formula	system	method	remark	result
interstitial Cl in amorphous InGaZnO4 (cooled at 3 K/ps)	mean over sites	HSE06 (relaxed in HSE06)	a learned potential made the glass; not checked against measurements; a lower hop is often missed; one hop doesn't show how mobile it is	lowest single-hop barrier (charge -1, Cl moves to another place) 1.15 eV
O vacancy in amorphous In–Ga–Zn–O with a cation ratio In:Ga:Zn of 2:1:2	averaged over 3 O sites, each coordinated by 1 In, 1 Ga and 1 Zn	HSE06 hybrid DFT	a learned potential made the glass; not checked against measurements	lowest single-hop barrier (charge +2, the vacancy moves) 0.84 eV
interstitial chlorine in amorphous indium gallium oxide (In:Ga = 1:2)	mean of the values at the individual sites	HSE06 (relaxed in HSE06)	a learned potential made the glass; not checked against measurements; a lower hop is often missed; one hop doesn't show how mobile it is	lowest single-hop barrier (charge -1, Cl moves to another place) 1.46 eV
H-occupied O vacancy in amorphous In-Sn oxide with In:Sn = 5:1	mean of the values at the individual sites	HISS	a learned potential made the glass; not checked against measurements; in r2SCAN it would probably ionise first at most sites	lowest single-hop barrier (charge +1, H moves among the metals) 1.61 eV
an interstitial N2 molecule in amorphous In-Ga oxide (In:Ga = 3:1)	mean over sites beside voids	HSE06 hybrid DFT	a learned potential made the glass; not checked against measurements; a lower hop is often missed; one hop doesn't show how mobile it is	lowest single-hop barrier (charge 0, N2 moves to another place) 1.82 eV
an O vacancy holding one H in amorphous In-Al oxide (In:Al = 2:1)	mean over sites	HSE06 hybrid DFT	a learned potential made the glass; not checked against measurements; in r2SCAN it would probably ionise first at some sites	lowest single-hop barrier (charge +1, H moves among the metals) 1.21 eV
interstitial molecular O$_{2}$ in amorphous indium gallium oxide (In:Ga = 1:5)	average over sites adjacent to voids	HSE06 hybrid DFT	a learned potential made the glass; not checked against measurements; only 4 of 8 sites gave a value; it may sooner change its charge at most sites; a lower hop is often missed; one hop doesn't show how mobile it is; the sites that gave a value needn't be typical	lowest single-hop barrier (charge 0, O2 moves to another place) 2.06 eV
interstitial chlorine in amorphous gallium zinc oxide (Ga:Zn = 1:1)	mean of the values at the individual sites	HISS	a learned potential made the glass; not checked against measurements; a lower hop is often missed; one hop doesn't show how mobile it is	lowest single-hop barrier (charge -1, Cl moves to another place) 1.37 eV
F occupying the oxygen site in amorphous 5:1:3 In-Ga-Zn oxide	mean of the values at the individual sites	DD-PBE0	a learned potential made the glass; not checked against measurements; a lower hop is often missed; one hop doesn't show how mobile it is	lowest single-hop barrier (charge +1, F moves to another place) 1.47 eV